At the HSE06 level, ordered Hg0.25Zn0.75Te in Pmc2_1 shows a calculated VBM–CBM gap of 1.48 eV.
At the r²SCAN level, Ge3ScZr4 in I4/mcm shows a net spin moment of 0.00 Bohr magnetons per atom.
According to r2SCAN+rVV10, Ba7Bi2Ni in Cmc2_1 has a cell volume per atom of 44.9 Å3/atom.
At the r²SCAN level, BaO5SrW in Pnma shows a cell volume per atom of 14.4 Å3/atom.
At the r²SCAN level, As2HfMn in P3m1 shows a calculated direct band gap of 0.15 eV.
According to r²SCAN, Ge4Lu7O20Rh in P1 has a cell volume per atom of 13.1 Å3/atom.
At the r²SCAN level, MgNi5Pd10Ti4 in P4/m shows a G-modulus of 89 GPa and an E-modulus of 231 GPa.
According to r²SCAN, B2Co2N3Y3 in I4/mmm has a net spin moment of 0.00 Bohr magnetons per atom.